First-principles data

## clean (100) surface of TiN, MoCl5 adsorbed on a full inhibitor layer of iodoethane (bound by EtI → C2H5* + I*; 1.7 per nm²), supercell area of 1.78 nm²
transition-state theory on optB88-vdW//r2SCAN+rVV10 results
remark: not checked against measurements; its electronic state is in doubt; the inhibitors move aside, over an unknown barrier; with estimated vibrations
Arrhenius activation energy of molecular desorption at 400 °C: 4.89 eV
log10 of the molecular desorption rate constant in s⁻¹ at 250 °C: -27.9
log10 of the molecular desorption rate constant in s⁻¹ at 400 °C: -17.3
log10 of the molecular desorption rate constant in s⁻¹ at 550 °C: -10.7

## bare W(110) surface, (cyclopentadienyl)trimethoxohafnium adsorbed on a full inhibitor layer of aniline (bound by aniline → C6H6N* + ½ H2; 2.7 per nm²), less one molecule per cell,, supercell area of 1.48 nm²
transition-state theory on r2SCAN+rVV10 results
remark: not checked against measurements; with estimated vibrations
Arrhenius activation energy of molecular desorption at 250 °C: 1.26 eV
log10 of the pre-exponential factor for molecular desorption in s⁻¹ at 250 °C: 24.4
log10 of the molecular desorption rate constant in s⁻¹ at 150 °C: 9.3
log10 of the molecular desorption rate constant in s⁻¹ at 250 °C: 12.2

## amorphous HfO2 with 6.7 OH per nm², tetraisopropoxohafnium adsorbed on a full inhibitor layer of bis(dimethylamino)dimethylsilane (bound by SiMe2(NMe2)2 + H* → SiC4H12N* + C2H7N; 1.7 per nm²), less one molecule per cell,, 1.19 nm² cell
transition-state theory on HSE06-D3(BJ)//r2SCAN+rVV10 results
remark: not checked against measurements; crowded by its periodic images; one patch of a glass that a learned potential made; with estimated vibrations
Arrhenius activation energy of molecular desorption at 250 °C: 1.96 eV
log10 of the molecular desorption rate constant in s⁻¹ at 150 °C: 0.5
log10 of the molecular desorption rate constant in s⁻¹ at 250 °C: 5.0
log10 of the molecular desorption rate constant in s⁻¹ at 350 °C: 8.0

## bare Ru(0001) surface, tris(acetylacetonato)ruthenium adsorbed, supercell area of 1.57 nm²
transition-state theory on rev-vdW-DF2//r2SCAN+rVV10 results
remark: this method missed its lab check on desorption; crowded by its periodic images; the adsorbed molecule has a nearly broken bond
Arrhenius activation energy of molecular desorption at 250 °C: 4.10 eV
log10 of the molecular desorption rate constant in s⁻¹ at 150 °C: -26.0
log10 of the molecular desorption rate constant in s⁻¹ at 250 °C: -16.6
log10 of the molecular desorption rate constant in s⁻¹ at 350 °C: -10.3
log10 of the molecular desorption rate constant in s⁻¹ at 450 °C: -5.7